Q: What does r2SCAN give for ScH2I [P21/c]?
A: The shear modulus of elasticity is 12 GPa and the modulus of elasticity in tension is 28 GPa.

Task: estimate the r²SCAN+rVV10 result for SnMgAg2Se4 [I-42m].
Answer: shear modulus of elasticity 12 GPa and modulus of elasticity in tension 33 GPa

Task: estimate the r²SCAN+rVV10 result for GaK3Sb2 [Ibam].
Answer: shear modulus of elasticity 9 GPa and modulus of elasticity in tension 23 GPa

Task: estimate the r²SCAN+D4 result for CdI2-type ZrTe2.
Answer: shear modulus of elasticity 18 GPa and modulus of elasticity in tension 43 GPa

Task: estimate the r2SCAN result for Ni3FeSi8 [Pm-3m].
Answer: shear modulus of elasticity 83 GPa and modulus of elasticity in tension 217 GPa

Task: estimate the r2SCAN result for ordered Hf0.5Zr0.5I4 [P2/c].
Answer: shear modulus of elasticity 4 GPa and modulus of elasticity in tension 11 GPa

Task: estimate the r2SCAN result for Th7Ni2O12 [P-3m1].
Answer: shear modulus of elasticity 66 GPa and modulus of elasticity in tension 177 GPa

Task: estimate the r2SCAN result for BiSnLa4ON [Pmn21].
Answer: shear modulus of elasticity 18 GPa and modulus of elasticity in tension 46 GPa

Task: estimate the r²SCAN+U result for Bi5La3O12 [I213].
Answer: shear modulus of elasticity 31 GPa and modulus of elasticity in tension 83 GPa

Q: What does r²SCAN+rVV10 give for ZrCl4 [P21212]?
A: The shear modulus of elasticity is 8 GPa and the modulus of elasticity in tension is 21 GPa.

Task: estimate the r2SCAN result for TlLiNaRbF6 [C2/c].
Answer: shear modulus of elasticity 16 GPa and modulus of elasticity in tension 43 GPa

Q: What does r2SCAN give for LiPtRhO4 [P2/m]?
A: The shear modulus of elasticity is 37 GPa and the modulus of elasticity in tension is 94 GPa.

Q: What does r2SCAN give for VGaO4 [C2/m]?
A: The shear modulus of elasticity is 64 GPa and the modulus of elasticity in tension is 170 GPa.

Task: estimate the r2SCAN result for W4VSb [P4/nmm].
Answer: shear modulus of elasticity 50 GPa and modulus of elasticity in tension 130 GPa

Q: What does r2SCAN give for Zr11Lu2C12 [P-1]?
A: The shear modulus of elasticity is 150 GPa and the modulus of elasticity in tension is 359 GPa.

Task: estimate the r2SCAN result for HgPd3 [I4/mmm].
Answer: shear modulus of elasticity 35 GPa and modulus of elasticity in tension 99 GPa

Task: estimate the r2SCAN result for Cd2P5 [F-43m].
Answer: shear modulus of elasticity 29 GPa and modulus of elasticity in tension 73 GPa

Q: What does r²SCAN+U give for zinc-blende CoO [F-43m]?
A: The shear modulus of elasticity is 37 GPa and the modulus of elasticity in tension is 102 GPa.
In experiments on CoO (Fm-3m), the shear modulus is 70 GPa. In experiments on CoO (cubic, Fm-3m), the Young's modulus is 186 GPa (293 K, polycrystal average from single-crystal data).

Q: What does r2SCAN give for HfZrPd2Au4 [P2/c]?
A: The shear modulus of elasticity is 50 GPa and the modulus of elasticity in tension is 137 GPa.

Task: estimate the r²SCAN+rVV10 result for ordered K0.5Na0.5NbTe2 [P-3m1].
Answer: shear modulus of elasticity 33 GPa and modulus of elasticity in tension 81 GPa

Q: What does r2SCAN give for Y2TaAlC2 [P63/mmc]?
A: The shear modulus of elasticity is 68 GPa and the modulus of elasticity in tension is 172 GPa.

Q: What does r2SCAN give for ScTi2Mo2Ru2 [R-3m]?
A: The shear modulus of elasticity is 100 GPa and the modulus of elasticity in tension is 258 GPa.

Task: estimate the r2SCAN result for Ag2As2O7 [Fd-3m].
Answer: shear modulus of elasticity 84 GPa and modulus of elasticity in tension 222 GPa

Q: What does r2SCAN give for CrPO4 [Pnma]?
A: The shear modulus of elasticity is 85 GPa and the modulus of elasticity in tension is 210 GPa.

Task: estimate the r²SCAN+rVV10 result for PtK2Te3 [C2/m].
Answer: shear modulus of elasticity 12 GPa and modulus of elasticity in tension 32 GPa

Q: What does r2SCAN give for Ni3InPbS2 [R-3m]?
A: The shear modulus of elasticity is 34 GPa and the modulus of elasticity in tension is 89 GPa.

Q: What does r²SCAN+rVV10 give for Ga3Te2Se [Cmcm]?
A: The shear modulus of elasticity is 17 GPa and the modulus of elasticity in tension is 43 GPa.

Q: What does r2SCAN give for Ti3CuAu2 [P4/nmm]?
A: The shear modulus of elasticity is 64 GPa and the modulus of elasticity in tension is 168 GPa.

Q: What does r2SCAN give for Ni26La8Br3 [P2/m]?
A: The shear modulus of elasticity is 20 GPa and the modulus of elasticity in tension is 54 GPa.

Q: What does r2SCAN give for IrTi4B3C2 [P-3m1]?
A: The shear modulus of elasticity is 177 GPa and the modulus of elasticity in tension is 431 GPa.

Task: estimate the r2SCAN result for Ga4ZnCu11 [Pm-3m].
Answer: shear modulus of elasticity 35 GPa and modulus of elasticity in tension 96 GPa

Task: estimate the r2SCAN result for Pd6TaNa [P4/mmm].
Answer: shear modulus of elasticity 64 GPa and modulus of elasticity in tension 167 GPa